## ScLuO3 [R-3c, #167]
SevenNet-l3i5+D3(BJ) (machine-learned potential) results
remark: without LO-TO splitting
top zone-centre optical mode: 632 cm^-1